Relaxed structures from a DFT study of Al on Zr's site near the interface of amorphous ZrO2 on amorphous Al2O3

They can include metastable forms and reference structures, such as a clean host or a free molecule. Learned potentials proposed many of the starting structures, and made any amorphous part.

A periodic cell (Al53O158Zr39, net moment 1 μB), relaxed in r2SCAN:
250
Lattice="11 0 0 0 11 0 0 0 23.5601" pbc="T T T"
O 0.684 4.502 0.135
Zr 0 6.551 0.147
Al 3.248 7.131 0.068
Zr 4.597 2.265 0.423
Zr 1.084 9.452 0.397
O 9.588 3.077 0.51
O 3.694 5.405 0.536
O 7.063 7.235 0.539
O 2.284 0.137 0.586
Zr 8.098 1.784 0.832
Zr 4.439 9.98 1.021
O 10.078 8.275 1.063
Zr 8.019 8.902 1.069
O 1.655 7.529 1.236
O 4.346 7.773 1.401
O 8.56 10.93 1.438
O 7.41 4.963 1.606
O 0.829 1.932 1.668
O 6.274 9.809 1.747
Zr 5.302 5.802 1.887
O 4.301 1.101 2
O 4.97 3.69 1.999
O 10.208 5.856 2.117
Zr 10.967 3.797 2.161
O 0.776 9.745 2.422
O 6.925 1.622 2.611
O 3.335 9.884 2.709
Zr 2.067 0.595 2.784
O 1.561 4.271 3.129
Zr 10.605 7.98 3.081
O 8.442 8.911 3.127
Zr 2.923 7.948 3.244
Zr 8.224 5.314 3.419
O 3.874 6.157 3.368
O 6.59 6.666 3.406
Zr 7.34 10.754 3.431
Zr 5.126 2.426 3.596
O 9.447 3.568 3.567
O 1.239 6.991 3.883
O 3.254 1.617 4.143
O 8.978 0.671 4.269
O 6.907 3.919 4.264
O 9.335 6.911 4.417
O 0.95 0.726 4.48
O 6.021 9.574 4.506
Zr 2.578 5.047 4.632
O 4.344 3.963 4.692
Zr 7.392 7.933 4.914
Zr 8.321 2.485 5.027
O 10.9 8.908 4.968
O 6.396 1.466 5.158
O 3.36 8.427 5.152
Zr 10.379 10.773 5.53
O 1.796 3.423 5.743
O 8.467 9.537 5.69
O 7.446 5.975 5.787
Zr 2.279 1.423 6.007
Zr 5.703 4.811 6.042
Zr 10.82 7.14 6.143
O 1.539 5.958 6.221
Zr 4.682 9.431 6.237
O 4.073 0.419 6.295
O 10.053 1.949 6.278
O 10.148 5.149 6.359
O 4.114 6 6.458
O 6.427 8.316 6.714
O 7.742 3.385 6.755
O 1.254 10.873 6.801
O 4.74 3.26 7.181
Zr 5.724 1.431 7.267
Zr 0.718 4.132 7.307
O 7.758 0.792 7.526
O 1.033 8.108 7.518
O 9.874 10.434 7.532
Zr 8.421 5.213 7.576
Zr 7.759 9.697 7.595
O 9.337 7.291 7.688
Zr 2.828 6.968 7.763
O 5.751 10.441 7.933
O 6.358 5.198 8.034
O 3.726 8.791 8.047
O 1.488 2.347 8.087
Zr 9.466 1.642 8.187
O 9.952 3.716 8.485
Zr 0.717 9.918 8.498
O 1.565 5.459 8.596
O 3.76 1.105 8.912
O 6.176 2.357 9.049
Zr 5.034 4.075 9.104
O 10.679 0.628 9.524
O 4.123 6.004 9.458
O 8.405 9.276 9.489
Al 2.392 2.06 9.616
O 8.575 5.594 9.608
Zr 4.3 10.299 9.71
Zr 9.477 7.468 9.91
O 2.131 10.279 9.89
O 3.186 3.632 9.998
O 0.046 8.708 10.095
O 8.671 2.277 10.153
O 2.339 7.428 10.24
O 5.822 8.588 10.194
O 6.153 0.076 10.461
O 0.718 3.9 10.601
Zr 9.658 4.149 10.631
Zr 2.121 5.396 10.561
Zr 6.773 1.912 10.92
O 5.865 3.893 11.012
Zr 4.534 7.283 11.026
O 10.624 6.126 11.129
Zr 7.298 9.572 11.19
O 4.087 1.002 11.312
O 1.626 1.604 11.291
Zr 10.233 0.793 11.451
Zr 1.622 8.984 11.525
O 3.735 9.115 11.503
O 8.489 7.864 11.627
O 8.227 0.443 11.938
O 10.337 2.621 12.227
Al 1.025 3.145 12.202
O 8.326 4.408 12.201
O 3.337 5.981 12.207
O 6.235 6.534 12.17
Al 6.586 4.801 12.289
O 0.011 10.177 12.325
Al 2.88 1.173 12.657
Al 10.836 6.281 12.893
O 6.601 2.157 12.964
O 1.189 7.452 13.013
O 0.809 4.762 13.129
Al 7.585 7.347 13.136
O 6.994 9.12 13.182
O 2.154 10.543 13.337
O 2.293 2.788 13.418
Al 8.171 1.346 13.629
O 4.332 0.634 13.711
O 9.166 6.309 13.701
Al 2.79 6.635 13.801
O 9.82 0.704 13.943
O 6.668 4.648 14.059
Al 0.377 10.712 14.101
Al 8.457 4.569 14.172
O 3.575 8.228 14.164
Al 5.657 1.57 14.333
Al 3.628 10.053 14.373
O 8.722 2.843 14.492
O 4.427 5.895 14.658
O 7.037 0.484 14.758
Al 1.578 4.071 14.759
O 6.817 7.331 14.907
Al 6.889 9.712 14.855
O 0.881 1.223 15.091
Al 10.279 2.135 15.124
O 1.984 5.824 15.217
Al 4.939 7.563 15.191
Al 5.431 4.633 15.303
O 10.886 3.863 15.447
O 5.223 9.504 15.446
O 10.887 9.642 15.408
O 5.243 2.822 15.537
O 8.272 9.194 15.826
O 3.136 10.849 15.891
O 8.461 5.215 15.976
O 2.444 3.209 16.109
Al 8.23 7.327 16.098
Al 2.248 1.366 16.177
O 10.004 7.085 16.388
O 9.685 1.242 16.543
Al 10.277 5.192 16.599
Al 9.356 10.439 16.551
Al 0.081 8.456 16.692
O 4.331 7.367 16.849
Al 2.291 6.25 16.963
O 5.876 4.895 17.053
Al 4.375 10.315 17.149
Al 5.52 2.413 17.313
O 1.648 7.912 17.33
O 5.315 0.742 17.482
O 7.264 2.854 17.52
Al 7.664 4.658 17.502
O 0.749 5.494 17.521
O 7.364 7.174 17.671
Al 8.524 1.665 17.764
O 10.36 9.69 17.821
O 8.039 10.985 17.81
O 2.488 1.562 17.894
Al 2.538 3.399 17.928
O 3.209 5.175 18.05
Al 5.619 7.633 18.001
O 9.603 4.374 18.105
O 5.545 9.355 18.191
O 2.975 10.081 18.341
O 4.415 3.166 18.57
Al 4.916 4.979 18.625
Al 2.15 8.663 18.859
Al 6.887 10.255 18.89
O 1.169 3.539 19.119
Al 0.161 5.039 19.199
O 7.618 5.118 19.242
O 9.114 2.072 19.343
Al 2.679 0.513 19.404
O 5.315 6.585 19.355
Al 10.691 10.376 19.426
Al 8 6.967 19.456
O 0.851 0.64 19.709
O 9.728 6.874 19.652
O 7.646 8.854 19.701
Al 8.812 3.851 19.787
O 0.7 8.992 19.84
O 1.126 6.246 20.136
O 3.061 7.917 20.14
O 6.685 0.431 20.277
Al 0.986 2.304 20.379
O 5.337 4.435 20.443
O 2.74 1.993 20.451
Al 3.965 3.211 20.557
Al 0.01 7.555 20.588
O 9.446 10.794 20.58
Al 8.244 1.286 20.731
O 10.26 4.254 20.736
O 3.735 10.629 20.726
Al 2.687 6.308 20.985
O 7.838 3.061 21.085
Al 5.696 6.083 21.179
O 7.246 6.957 21.177
O 2.965 4.52 21.325
Al 5.246 0.293 21.439
Al 7.22 8.696 21.405
Al 3.942 8.881 21.375
O 5.049 2.226 21.583
O 5.637 9.37 21.715
Al 6.356 3.465 21.849
O 4.296 6.951 21.933
O 0.409 2.393 22.084
O 0.025 8.064 22.297
Al 9.489 10.619 22.33
O 8.414 0.995 22.503
Al 10.305 3.841 22.545
O 6.338 5.072 22.604
O 1.912 6.341 22.626
O 8.371 9.28 22.604
O 9.365 5.487 22.95
O 3.071 8.926 23.024
Al 2.447 4.542 23.092
O 0.015 10.952 23.099
O 5.048 0.366 23.221
O 2.714 2.768 23.423
Al 1.225 1.52 23.494
O 6.548 2.703 23.512
Al 7.702 5.692 23.539

A periodic cell (Al53O158Zr39, charge +1), relaxed in r2SCAN:
250
Lattice="11 0 0 0 11 0 0 0 23.5601" pbc="T T T"
Al 3.274 7.125 0.027
O 0.732 4.494 0.114
Zr 0.041 6.542 0.123
Zr 4.649 2.301 0.391
Zr 1.139 9.452 0.37
O 2.36 0.137 0.537
O 9.647 3.074 0.496
O 3.715 5.407 0.513
O 7.106 7.243 0.559
Zr 8.147 1.801 0.791
Zr 4.498 9.977 0.937
O 10.124 8.252 1.105
Zr 8.083 8.903 1.12
O 1.7 7.532 1.186
O 4.396 7.776 1.347
O 7.489 4.956 1.541
O 8.594 10.944 1.467
O 0.91 1.918 1.625
Zr 5.35 5.816 1.837
O 6.301 9.81 1.754
O 4.338 1.175 1.98
O 5.054 3.741 1.952
Zr 0.049 3.764 2.141
O 10.298 5.805 2.092
O 0.902 9.741 2.401
O 6.997 1.705 2.562
Zr 2.175 0.602 2.724
O 3.459 9.92 2.652
Zr 10.748 7.897 3.08
O 1.599 4.201 3.2
Zr 3.043 7.979 3.181
O 8.435 8.946 3.191
Zr 8.302 5.273 3.327
O 3.957 6.186 3.355
O 6.649 6.587 3.417
Zr 7.334 10.826 3.381
O 9.51 3.519 3.547
Zr 5.198 2.514 3.568
O 1.415 6.929 3.753
O 3.391 1.585 4.155
O 7.003 3.945 4.34
O 9.384 6.844 4.338
O 8.961 0.556 4.443
O 1.02 0.821 4.396
O 4.343 4.04 4.617
Zr 2.539 5.171 4.642
O 6.207 9.65 4.634
Zr 7.387 7.92 4.873
O 0.066 8.894 4.885
O 6.47 1.46 5.037
Zr 8.402 2.485 5.044
O 3.497 8.475 5.085
Zr 10.603 10.778 5.444
Zr 2.444 1.5 5.946
O 1.854 3.492 5.856
O 7.382 6.03 5.947
O 8.816 8.923 5.94
Zr 5.607 4.919 6.016
O 1.318 6.066 6.204
O 10.176 2.087 6.277
Zr 10.462 7.334 6.271
O 4.185 0.41 6.377
Zr 4.683 9.38 6.381
O 9.957 5.286 6.459
O 3.925 5.966 6.484
O 1.345 10.966 6.72
O 6.414 8.328 6.759
O 7.837 3.179 6.906
O 4.923 3.201 6.967
Zr 5.873 1.387 7.115
Zr 0.556 4.238 7.209
O 7.786 0.633 7.395
O 9.961 10.532 7.435
O 0.867 8.204 7.572
Zr 7.851 9.548 7.641
Zr 8.257 5.172 7.705
Zr 2.6 6.969 7.793
O 9.176 7.364 7.925
O 2.86 2.226 8.049
Zr 9.37 1.704 8.103
O 6.228 5.049 8.068
O 3.65 8.729 8.083
O 5.745 10.442 8.085
O 1.419 2.439 8.416
O 9.959 3.731 8.515
Zr 0.714 10.093 8.476
O 1.456 5.4 8.611
Zr 4.723 3.903 8.996
O 5.594 2.026 9.084
O 3.994 5.902 9.438
O 2.31 10.929 9.393
O 10.543 0.704 9.522
O 8.432 9.375 9.57
O 8.54 5.634 9.682
Zr 4.33 10.315 9.798
O 8.353 2.423 9.929
Al 2.391 1.782 9.955
Zr 9.52 7.502 10.005
O 3.058 3.552 10.223
O 2.225 7.384 10.217
O 5.747 8.614 10.236
O 0.111 8.915 10.155
Zr 9.549 4.084 10.63
Zr 2.018 5.311 10.594
O 0.59 3.88 10.712
O 5.97 0.054 10.772
Zr 6.624 1.95 10.871
O 5.799 3.911 10.859
Zr 4.439 7.233 10.923
O 3.733 1.104 11.026
O 10.659 6.195 11.17
Zr 7.267 9.595 11.241
O 3.549 9.143 11.339
Zr 10.266 0.645 11.487
O 1.324 1.462 11.501
O 8.427 7.844 11.636
Zr 1.519 8.817 11.706
O 8.213 0.471 11.87
O 10.091 2.559 12.131
O 6.135 6.53 12.12
O 8.241 4.44 12.18
Al 6.496 4.79 12.209
O 3.255 6.026 12.201
Al 0.817 3.088 12.291
O 10.956 10.028 12.459
Al 2.86 1.151 12.633
O 6.572 2.213 12.9
Al 10.757 6.235 12.954
Al 7.498 7.312 13.132
O 1.132 7.404 13.118
O 0.635 4.697 13.211
O 6.97 9.104 13.198
O 2.14 10.503 13.348
O 2.214 2.794 13.402
Al 8.194 1.411 13.537
O 4.311 0.654 13.668
O 9.089 6.306 13.704
O 9.843 0.732 13.904
Al 2.837 6.603 13.853
O 6.593 4.656 14.002
Al 8.373 4.574 14.149
O 3.585 8.241 14.119
Al 0.373 10.702 14.161
Al 5.645 1.592 14.282
Al 3.634 10.073 14.374
O 8.715 2.867 14.475
O 7.048 0.525 14.668
O 4.403 5.915 14.664
Al 1.548 4.031 14.784
Al 6.89 9.77 14.843
O 6.786 7.289 14.898
O 0.865 1.206 15.133
Al 10.251 2.123 15.157
O 1.968 5.787 15.218
Al 4.948 7.591 15.185
Al 5.409 4.642 15.295
O 5.227 9.528 15.424
O 10.852 9.635 15.447
O 5.244 2.832 15.507
O 10.886 3.806 15.526
O 8.242 9.187 15.813
O 3.129 10.837 15.892
O 8.43 5.197 15.962
O 2.465 3.192 16.107
Al 8.211 7.311 16.077
Al 2.253 1.353 16.191
O 9.986 7.064 16.364
O 9.634 1.205 16.53
Al 10.249 5.167 16.6
Al 9.334 10.405 16.571
Al 0.057 8.428 16.711
O 4.355 7.402 16.84
O 5.865 4.893 17.043
Al 2.248 6.228 16.965
Al 4.38 10.313 17.146
Al 5.509 2.421 17.286
O 1.643 7.902 17.314
O 5.299 0.755 17.438
O 7.25 2.848 17.522
Al 7.653 4.651 17.503
O 0.718 5.495 17.523
O 7.375 7.175 17.669
Al 8.492 1.641 17.764
O 10.329 9.65 17.845
O 8.02 10.957 17.818
O 2.494 1.554 17.902
Al 2.548 3.389 17.925
O 3.204 5.184 18.039
Al 5.636 7.644 17.998
O 9.583 4.36 18.099
O 5.556 9.366 18.2
O 2.983 10.074 18.335
O 4.409 3.173 18.559
Al 4.913 4.988 18.613
Al 2.163 8.652 18.84
Al 6.907 10.221 18.921
O 1.177 3.538 19.106
Al 0.159 5.037 19.201
O 7.621 5.116 19.245
O 9.124 2.05 19.326
O 5.336 6.588 19.35
Al 2.695 0.502 19.402
Al 10.709 10.361 19.424
Al 8.01 6.954 19.462
O 9.741 6.863 19.65
O 0.865 0.627 19.705
O 7.644 8.823 19.734
Al 8.822 3.836 19.769
O 0.724 8.983 19.834
O 1.138 6.246 20.119
O 3.088 7.909 20.111
O 6.71 0.418 20.282
O 2.755 1.983 20.447
Al 1.003 2.297 20.357
O 5.359 4.43 20.424
Al 3.983 3.204 20.534
Al 0.023 7.551 20.581
O 9.46 10.765 20.574
Al 8.272 1.271 20.725
O 10.272 4.241 20.718
O 3.775 10.623 20.712
Al 2.705 6.305 20.949
O 7.862 3.049 21.072
Al 5.71 6.076 21.163
O 7.277 6.933 21.215
O 2.988 4.522 21.288
Al 3.972 8.873 21.344
Al 5.276 0.302 21.428
Al 7.242 8.677 21.45
O 5.072 2.229 21.561
Al 6.379 3.471 21.817
O 5.657 9.362 21.752
O 4.316 6.95 21.911
O 0.441 2.39 22.063
O 0.036 8.07 22.291
Al 9.528 10.597 22.321
O 8.46 0.98 22.49
Al 10.343 3.836 22.525
O 6.335 5.071 22.601
O 1.935 6.337 22.59
O 8.401 9.273 22.639
O 9.406 5.489 22.921
O 3.096 8.924 22.987
Al 2.481 4.542 23.054
O 0.057 10.947 23.086
O 5.126 0.399 23.21
Al 1.285 1.515 23.447
O 2.762 2.773 23.383
O 6.599 2.712 23.473
Al 7.733 5.721 23.47

A periodic cell (Al53O158Zr39, net moment 1 μB), relaxed in r2SCAN:
250
Lattice="11 0 0 0 11 0 0 0 23.5601" pbc="T T T"
O 0.693 4.491 0.134
Zr 0.009 6.543 0.149
Al 3.272 7.117 0.077
Zr 4.608 2.236 0.416
Zr 1.098 9.446 0.386
O 9.591 3.071 0.517
O 3.714 5.389 0.542
O 7.066 7.223 0.539
O 2.297 0.131 0.575
Zr 8.11 1.761 0.832
O 10.084 8.269 1.04
Zr 4.473 9.962 1.045
Zr 8.024 8.899 1.053
O 1.649 7.522 1.278
O 4.363 7.753 1.412
O 8.597 10.91 1.421
O 7.422 4.954 1.605
O 0.839 1.924 1.662
O 6.304 9.803 1.762
Zr 5.329 5.775 1.881
O 4.32 1.058 1.991
O 4.99 3.652 1.996
O 10.216 5.846 2.107
Zr 10.99 3.786 2.152
O 0.764 9.767 2.402
O 6.941 1.571 2.596
O 3.33 9.85 2.715
Zr 2.093 0.587 2.764
O 1.588 4.271 3.11
Zr 10.622 8.007 3.05
O 8.489 8.887 3.101
Zr 2.937 7.911 3.254
Zr 8.273 5.307 3.411
O 3.892 6.125 3.362
O 6.607 6.653 3.404
Zr 7.422 10.735 3.485
Zr 5.175 2.375 3.58
O 9.492 3.586 3.581
O 1.223 7.011 3.946
O 3.281 1.619 4.112
O 9.085 0.738 4.177
O 6.943 3.881 4.237
O 9.389 6.912 4.395
O 6.029 9.503 4.446
O 1 0.716 4.471
Zr 2.64 4.971 4.621
O 4.401 3.924 4.676
Zr 7.459 7.909 4.867
Zr 8.371 2.484 5.027
O 10.882 8.929 4.96
O 6.489 1.412 5.144
O 3.385 8.363 5.164
Zr 10.404 10.806 5.497
O 8.406 9.7 5.565
O 1.842 3.365 5.73
O 7.555 5.927 5.689
Zr 2.346 1.365 5.992
Zr 5.794 4.79 5.976
Zr 10.945 7.124 6.064
O 4.162 0.346 6.168
O 1.641 5.9 6.208
Zr 4.765 9.383 6.157
O 10.088 1.929 6.289
O 10.254 5.155 6.363
O 4.194 5.967 6.444
O 6.52 8.261 6.659
O 7.839 3.411 6.753
O 1.28 10.847 6.784
O 4.886 3.277 7.147
Zr 5.742 1.378 7.294
Zr 0.802 4.095 7.316
Zr 8.52 5.248 7.524
O 1.107 8.077 7.468
Zr 7.817 9.671 7.546
O 9.88 10.419 7.497
O 7.774 0.792 7.584
O 9.346 7.36 7.627
Zr 2.902 6.926 7.714
O 6.456 5.296 7.943
O 5.831 10.351 7.903
O 3.79 8.745 8.005
O 1.643 2.297 8.067
Zr 9.491 1.636 8.209
O 10.07 3.704 8.515
Zr 0.694 9.873 8.457
O 1.597 5.462 8.595
O 3.979 0.996 8.653
Zr 5.209 4.183 9.042
O 6.181 2.361 9.064
Al 2.767 2.021 9.429
O 10.693 0.602 9.541
O 4.199 6.059 9.473
O 8.358 9.343 9.506
O 8.596 5.6 9.552
Zr 4.27 10.179 9.579
O 3.334 3.663 9.756
O 2.143 10.233 9.784
Zr 9.416 7.489 9.915
O 8.657 2.292 10.1
O 0.041 8.658 10.053
O 5.759 8.615 10.176
O 2.353 7.379 10.331
Zr 2.257 5.299 10.517
Zr 9.693 4.176 10.647
O 5.847 0.168 10.683
O 0.834 3.87 10.739
Zr 6.796 1.952 10.918
O 5.886 3.92 10.999
O 3.154 1.334 11.092
Zr 4.481 7.324 11.099
O 10.521 6.13 11.164
Zr 7.203 9.639 11.179
Zr 10.209 0.77 11.474
Zr 1.581 8.966 11.527
O 3.69 9.171 11.495
O 8.389 7.907 11.596
O 8.151 0.468 11.923
O 1.154 1.416 11.922
O 10.136 2.708 12.176
O 8.294 4.488 12.193
O 3.315 5.905 12.233
O 6.175 6.557 12.195
Al 6.556 4.828 12.306
O 10.911 10.063 12.332
Al 0.86 3.186 12.381
Al 2.709 1.212 12.852
Al 10.774 6.315 12.919
O 6.568 2.209 12.961
O 1.177 7.437 13.02
Al 7.539 7.384 13.128
O 6.935 9.147 13.167
O 0.593 4.768 13.284
O 2.103 10.459 13.407
O 2.273 2.945 13.492
Al 8.143 1.393 13.623
O 4.257 0.671 13.654
O 9.093 6.393 13.723
Al 2.77 6.613 13.813
O 9.809 0.739 13.899
O 6.642 4.657 14.073
O 3.591 8.205 14.127
Al 0.336 10.682 14.076
Al 8.431 4.599 14.164
Al 5.604 1.576 14.297
Al 3.609 10.042 14.377
O 8.715 2.873 14.504
O 6.995 0.501 14.726
O 4.397 5.876 14.674
Al 1.543 4.098 14.841
Al 6.856 9.726 14.848
O 6.776 7.351 14.903
O 0.88 1.222 15.07
Al 10.263 2.136 15.146
Al 4.923 7.546 15.188
Al 5.399 4.613 15.311
O 1.966 5.841 15.252
O 5.188 9.522 15.439
O 10.841 9.654 15.421
O 5.216 2.803 15.539
O 10.88 3.82 15.566
O 8.241 9.195 15.812
O 3.14 10.875 15.897
O 8.451 5.227 15.977
Al 8.219 7.315 16.069
Al 2.22 1.369 16.205
O 2.434 3.211 16.155
O 9.994 7.088 16.391
O 9.662 1.217 16.532
Al 10.264 5.196 16.632
Al 9.335 10.417 16.555
Al 0.069 8.456 16.699
O 4.311 7.359 16.848
Al 2.288 6.26 16.994
O 5.854 4.882 17.057
Al 4.364 10.321 17.154
Al 5.51 2.404 17.317
O 1.641 7.925 17.335
O 5.317 0.734 17.525
O 7.256 2.852 17.512
Al 7.646 4.663 17.5
O 0.736 5.516 17.555
O 7.356 7.157 17.656
Al 8.508 1.655 17.758
O 10.341 9.68 17.832
O 8.021 10.976 17.805
O 2.472 1.553 17.919
Al 2.533 3.393 17.959
Al 5.611 7.62 17.993
O 9.587 4.381 18.124
O 3.198 5.177 18.084
O 5.532 9.34 18.177
O 2.97 10.08 18.349
O 4.406 3.159 18.581
Al 4.909 4.971 18.639
Al 2.146 8.664 18.869
Al 6.862 10.253 18.879
O 1.157 3.537 19.136
Al 0.147 5.038 19.222
O 7.598 5.111 19.244
O 9.106 2.061 19.334
Al 2.673 0.503 19.422
O 5.315 6.581 19.356
Al 7.992 6.961 19.446
Al 10.684 10.369 19.429
O 0.844 0.63 19.724
O 9.72 6.869 19.659
O 7.63 8.847 19.682
Al 8.797 3.842 19.783
O 0.694 8.986 19.843
O 3.052 7.907 20.149
O 1.113 6.234 20.17
O 6.678 0.419 20.28
Al 0.979 2.296 20.387
O 2.734 1.986 20.464
O 5.329 4.428 20.454
Al 3.96 3.203 20.572
Al 0.003 7.552 20.594
O 9.437 10.783 20.578
Al 8.239 1.273 20.725
O 10.242 4.24 20.743
O 3.727 10.617 20.739
Al 2.683 6.299 20.998
O 7.823 3.044 21.073
Al 5.702 6.076 21.18
O 7.25 6.952 21.174
O 2.96 4.513 21.337
Al 5.246 0.275 21.441
Al 7.222 8.692 21.39
Al 3.941 8.867 21.384
O 5.043 2.215 21.597
O 5.637 9.355 21.707
Al 6.356 3.454 21.856
O 4.301 6.94 21.937
O 0.41 2.389 22.09
O 0.045 8.06 22.3
Al 9.495 10.612 22.328
O 8.422 0.99 22.497
Al 10.306 3.832 22.549
O 6.348 5.063 22.605
O 8.375 9.272 22.589
O 1.927 6.337 22.652
O 9.375 5.482 22.95
O 3.082 8.908 23.04
Al 2.458 4.53 23.104
O 0.03 10.943 23.083
O 5.067 0.339 23.222
O 2.726 2.757 23.429
Al 1.234 1.509 23.488
O 6.558 2.687 23.513
Al 7.714 5.685 23.538
